Simulation summary

With r2SCAN+rVV10 shifted to the HSE06 gap, we obtain for InGaF4 [C2/c] a static index of refraction (electronic only) of 1.63, a high-frequency dielectric constant ε∞ of 2.67, a refractive index at a wavelength of 589 nm of 1.68, a birefringence Δn at long wavelengths of 0.040, a Δn at 589 nm of 0.046 and an Abbe number of 19. With r2SCAN + SOC, we obtain for the rubidium strontium tantalum oxide RbSr2Ta3O10 [P4/mmm, no. 123] a valence-band spin splitting of 0.00 meV, a k-linear spin-splitting coefficient of the valence band of 0.00 eV Å, a SOC-induced conduction-band spin splitting of 0.00 meV and a CB spin-splitting coefficient α of 0.00 eV Å. Calculations on the Lu-Pb compound LuPb3 [Pm-3m, no. 221] with DFT (r2SCAN) yield an interband contribution to ε2 at 3 eV of 12 and an interband contribution to ε2 at 5 eV of 5.1. With r2SCAN+rVV10, we obtain for the strontium lanthanum silver sulfide SrLaAgS3 [Pnma, no. 62] a ΔHf of -1.9 eV atom⁻¹. With DFT (r2SCAN), we obtain for the La-Ag-Au compound La2AgAu [Pm, no. 6] a mean La Bader volume of 25.1 Å3, a mean Ag Bader volume of 29.7 Å3 and a mean Au Bader volume of 32.8 Å3. With r2SCAN + SOC, we obtain for the thallium copper thorium selenide TlCuThSe3 [Cmcm, no. 63] a valence-band spin splitting of 0.00 meV, a k-linear spin-splitting coefficient of the valence band of 0.00 eV Å, a SOC-induced conduction-band spin splitting of 0.00 meV and a CB spin-splitting coefficient α of 0.00 eV Å. Calculations on the zirconium iron hydride Zr2FeH5 [P4/ncc, no. 130] with DFT (r2SCAN) yield a number of 4d electrons per zirconium atom in filled states of 3.2, a mean energy of the filled zirconium 4d states measured from the Fermi level of -3.20 eV, a number of 3d electrons per iron atom in filled states of 6.9, a mean energy of the filled iron 3d states measured from the Fermi level of -2.02 eV, a number of 1s electrons per hydrogen atom in filled states of 1.1 and a mean energy of the filled hydrogen 1s states measured from the Fermi level of -6.48 eV. With DFT (r2SCAN), we obtain for the Ba-Mg-Sn compound BaMgSn2 [Pnma, no. 62] an electronic density of states at the Fermi level N(EF) of 0.16 per eV per atom. Calculations on LiSrN [Pnma] with DFT (r2SCAN) yield a hole effective mass along a of 1.4 m0, a c-axis hole effective mass of 3.8 m0 and an effective hole mass parallel to b of 11 m0. Calculations on the titanium vanadium boride TiV3B4 [Pmm2, no. 25] with DFT (r2SCAN) yield a small-sphere absorption in water over the 400–700 nm range of 12 μm²/μm³ and a small-sphere absorption in water over the 700–1350 nm range of 4.8 μm²/μm³. With DFT (r2SCAN), we obtain for the Ca-Ag-Zn compound CaAg2Zn10 [Fmmm, no. 69] a plasma frequency ωp of 6.01 eV, a square root of the mean-square Fermi velocity of 8.19 ×10⁵ m/s, a ρλ of 12.2 ×10⁻¹⁶ Ω m², a minimum unscreened plasma frequency of 5.59 eV, a largest intraband plasma frequency of 6.75 eV and a resistivity scaling figure of merit ρλ for the best axis of 10.6 ×10⁻¹⁶ Ω m². With DFT (r2SCAN), we obtain for ordered Ta0.5Nb2.5Mo2 [P4/mmm, no. 123] a ρ × λ (worst axis) of 9.91 ×10⁻¹⁶ Ω m².